crystal  theory  remark  result
P-3m1 MgI2(0001) on Pnma SrV2O6(100)  r2SCAN+rVV10 with HSE06 band edges  -  hole barrier from MgI2 into SrV2O6 3.28 eV; electron barrier from SrV2O6 into MgI2 3.22 eV
R-3m RbYS2(0001) on Fd-3m Ge(100)  r2SCAN+rVV10 with HSE06 band edges  -  hole barrier from RbYS2 into Ge -0.552 eV; electron barrier from Ge into RbYS2 2.00 eV
I-42d MgSiAs2(101) on C2/m Ga2O3(100), fit 2  r2SCAN+rVV10 with HSE06 band edges  -  hole barrier from MgSiAs2 into Ga2O3 3.46 eV; electron barrier from Ga2O3 into MgSiAs2 1.05 eV
R3m GeTe(11-20) on Cmcm Ta3N5(001)  r2SCAN+rVV10 with HSE06 band edges  -  hole barrier from GeTe into Ta3N5 2.18 eV; electron barrier from Ta3N5 into GeTe 0.653 eV
I4/mmm Bi2O2Se(103) on P-4m2 Ga2AsP(100) [zincblende (110)]  r2SCAN+rVV10 with HSE06 band edges  -  hole barrier from Bi2O2Se into Ga2AsP -0.801 eV; electron barrier from Ga2AsP into Bi2O2Se -1.61 eV
barium indate (100)/monoclinic gallium oxide (100) interface  r2SCAN+rVV10 with HSE06 band edges  -  hole barrier from Ba2In2O5 into Ga2O3 2.81 eV; electron barrier from Ga2O3 into Ba2In2O5 0.821 eV
silicon diselenide (110)/silicon(100) interface  r2SCAN+rVV10 with HSE06 band edges  -  hole barrier from SiSe2 into Si -1.90 eV; electron barrier from Si into SiSe2 -0.362 eV
strontium titanate (100)/AlGaAs2(001) [zincblende (100)] interface, lattice match 2  r2SCAN+rVV10 with HSE06 band edges  -  hole barrier from SrTiO3 into AlGaAs2 -2.46 eV; electron barrier from AlGaAs2 into SrTiO3 -0.870 eV
Mg2PN3(100)/beryllium oxide (0001)A interface  r2SCAN+rVV10 with HSE06 band edges  -  hole barrier from Mg2PN3 into BeO 3.25 eV; electron barrier from BeO into Mg2PN3 -1.19 eV
LaOS(111)/hafnium disulfide (0001) interface  r2SCAN+rVV10 with HSE06 band edges  -  hole barrier from LaOS into HfS2 1.34 eV; electron barrier from HfS2 into LaOS 2.00 eV
R-3m TlErS2(0001) on P63/mmc MoTe2(0001)  r2SCAN+rVV10 with HSE06 band edges  4f levels left out  hole barrier from TlErS2 into MoTe2 0.844 eV; electron barrier from MoTe2 into TlErS2 1.45 eV
Pbam Ca2SnO4(101) on P212121 Ag2GeO3(001)  r2SCAN+rVV10 with HSE06 band edges  -  hole barrier from Ca2SnO4 into Ag2GeO3 -0.988 eV; electron barrier from Ag2GeO3 into Ca2SnO4 2.25 eV